reaction Cu(hfac)2(g) + 4 [AlH(CH3)2]2(g) → CuAl2(s) + 2 AlH2(hfac)(g) + 4 Al(CH3)3(g) + 4 CH4(g), hfac: hexafluoroacetylacetonate by RPBE//rev-vdW-DF2 (remark: this method missed its lab check, putting depositions too far uphill) -> electronic reaction energy -3.77 eV, reaction free energy with each gas at 1 bar (200 °C) -7.03 eV, reaction free energy with each gas at 1 bar (300 °C) -7.71 eV, reaction free energy with each gas at 1 bar (400 °C) -8.37 eV
amorphous InGaZnO4 with 6.9 OH per nm², band of the umbrella of SiH3 bonded to O (mixed with the antisymmetric deformation of SiH3 bonded to O; one mode per cell) at the reacting site after the step O-H* + SiH3(NiPr2) → O-SiH3* + HNiPr2, 1.2 nm² cell by r²SCAN+rVV10 (remark: such values missed their lab check in r2SCAN+rVV10; one small patch, and a learned potential made the glass; the product may have lower forms) -> harmonic wavenumber 978 cm-1
scission of surface-bound Ru(CO)₅ into surface-bound Ru(CO)₄ and CO on Ru(0001) predosed with H to 7.5 atoms/nm², periodic surface cell of 1.59 square nanometres by harmonic transition-state theory on RPBE//rev-vdW-DF2 (remark: a ligand is bound by another atom than usual; it may split as it lands; may be too fast, as any rise to the separated fragments isn't counted) -> log10 of the forward rate constant in s⁻¹ (200 °C) 11.6, log10 of the forward rate constant in s⁻¹ (300 °C) 11.8, log10 of the forward rate constant in s⁻¹ (400 °C) 11.9
RhSi (No. 62), diffusion of interstitial Sb, lattice constants ordered as b < a < c by optB86b-vdW on r²SCAN geometries (remark: not checked against measurements) -> migration barrier (along [010]) 2.58 eV, migration barrier (within the (100) plane) 2.70 eV, migration barrier (in all three dimensions) 2.85 eV, solution energy at the highest saddle (against bulk Sb) 6.10 eV
amorphous In-Ga-Zn oxide (In:Ga:Zn = 3:2:1), O atom (neighbours Ga at 1.83 Å (which has 5 O), In at 2.07 Å (5 O), In at 2.13 Å (6 O)), defect-free, quenched sample 7 by DFT (r2SCAN) (remark: not checked against measurements; a learned potential made the glass) -> initial-state O 1s binding-energy shift (relative to its element's mean in the defect-free film) 0.11 eV
AlRu (No. 221), interstitial C paired with interstitial N, CsCl type structure, 108-site supercell, 4.21 Å apart, sharing 1 host neighbour, C beside 2 Al and 4 Ru, N beside 2 Al and 4 Ru by DFT (r2SCAN) -> change in the relaxation volume on pairing 0.1 Å³, largest displacement of a host atom 0.43 Å, Bader charge of C -1.55 e, shortest C-Al distance 1.92 Å, Bader charge of N -1.71 e, shortest N-Al distance 1.82 Å
quartz (SiO₂) (No. 154), P–vacancy complex (P_Si–V_Si), ground-state structure at each charge state q by DD-r²SCAN (remark: the supercell may bias an open shell's anisotropy; depends on the cell's size; not checked against measurements) -> slope of the formation energy with tensile biaxial strain in the (001) plane (charge 0) -41 meV/%, slope of the formation energy with tensile strain under uniaxial stress along [100] (charge 0, minimum over orientations) -81 meV/%, slope of the formation energy with tensile strain under uniaxial stress along [100] (charge 0, maximum over orientations) 59 meV/%
zinc-blende ZnSe (F-43m), Al on Zn's site next to interstitial H, charge 0, C3v symmetry, local vibrational mode: the 3rd highest of 3, 2-fold degenerate by DFT (r2SCAN) -> harmonic wavenumber 351 cm-1, harmonic wavenumber (64-site cell, one k-point) 353 cm-1
amorphous Ga2O3, O atom (bonded to 3 Ga; 2.63 Å from the defect) at an O vacancy (charge +2; the missing O was bonded to 3 Ga; nearest metals Ga at 2.0 Å, Ga at 2.2 Å, Ga at 2.6 Å, Ga at 3.1 Å and Ga at 3.4 Å) by DFT (r2SCAN) (remark: not checked against measurements; a learned potential made the glass; without the cell's charged background, about 0.2 eV higher per unit of positive charge; with the core hole its sign may differ) -> initial-state O 1s binding-energy shift (relative to its element's mean in the defect-free film) 1.01 eV, initial-state O 1s binding-energy shift (relative to the same atom without the defect) 0.95 eV
(0001)-oriented α-Al₂O₃ with its surface hydroxylated to 15.3 bridging OH per nm², C atom (in C6H18N3Zr; bonded to 3 H and N; one of 6 alike) of the adsorbed product of the step O-H* + Zr(NMe2)4 → O-Zr(NMe2)3* + HNMe2, θ = 0.73 nm⁻² by HSE06 ΔSCF on r²SCAN+rVV10 geometries (remark: not checked against measurements; the product may have lower forms) -> core-level C 1s binding-energy shift (relative to C bonded to 3 H and N in gaseous Zr(NMe2)4, a mean over 8 such atoms) -1.53 eV
a-InGaZnO (In:Ga:Zn = 3:1:2), Zn atom (bonded to 4 O; 2.99 Å from the defect) at an O vacancy holding one H (charge +1; as H on metal; the missing O was bonded to 3 In and 1 Ga; nearest metals Ga at 1.9 Å, In at 2.2 Å, In at 2.3 Å, In at 2.7 Å and Zn at 3.0 Å) by DFT (r2SCAN) (remark: such values missed their lab check; a learned potential made the glass) -> quadrupole coupling C_Q of ⁶⁷Zn 30.2 MHz, field-gradient asymmetry η 0.51
Al_Hf in the TiN(001)/m-HfO₂(010)/TiN(001) stack with 3.7 excess O per nm², 7-fold O-coordinated site in m-HfO₂, 8.4 Å from the electrode's outermost plane at interface 1, 9.4×10¹³ cm⁻² by hybrid DFT (HSE06) (remark: one site in one model) -> charge state at the electrode's Fermi level -1 e, number of Bader electrons that the electrode gains from the defect -0.46, length of the Al atom's shortest bond, to O 1.870 Å, Bader charge of the Al atom 2.59 e